Formula & Space group & Case & Functional & Remark & e²qQ/h of ²⁷Al [MHz] & Local spin population from Voronoi analysis [electrons] \\
\hline
wurtzite AlN & - & palladium atom occupying an aluminum lattice site (PdAl), charge +1, spin 1, about C3v symmetry, nucleus: Al with 4 N at 1.87 to 1.91 Å, 3.02 Å from the atom with the most spin, mean of 3 alike & PBEsol on HSE06 geometries & - & 4.56 & 0.003 \\
theta-Al$_{2}$O$_{3}$ & C2/m & hafnium atom occupying an aluminum lattice site next to an aluminum vacancy defect (HfAl–VAl), charge 0, spin 1, on the Al site with 4 O at a mean 1.77 Å and the Al site with 4 O at a mean 1.77 Å, about Cs symmetry, nucleus: Al with 6 O at 1.86 to 2.02 Å, 1.89 Å from the atom with the most spin, mean of 2 alike & DD-PBE0 on HSE06 geometries & the ground state is unsure & 2.62 & -0.005 \\